First-principles data

| Crystal | Symmetry | Theory | Remark | Calculated energy band gap [eV] | experimental value |
|---|---|---|---|---|---|
| Sr7Ga4TiTa4O24 | P1 | DFT-r2SCAN | - | 2.20 | - |
| orthorhombic BiGa3O6 | Cmc21, #36 | r2SCAN+rVV10 | - | 3.54 | - |
| orthorhombic BaB2C4 | Cmcm, #63 | r2SCAN+rVV10 | - | 0.00 | - |
| trigonal Co2Ni3In | P-3m1, #164 | DFT-r2SCAN | - | 0.00 | - |
| W2CoB2 | P4/mbm | DFT-r2SCAN | - | 0.00 | - |
| rhombohedral Pm3Yb3TlPbN2 | R-3m, #166 | r2SCAN+rVV10 | 4f levels left out | 0.00 | - |
| ZnGa4As4S | R3m | DFT-HSE06 | - | 1.35 | - |
| chrysoberyl (beryllium aluminium oxide) | - | DFT-HSE06 | - | 8.38 | band gap 9.0 eV (approximate value) |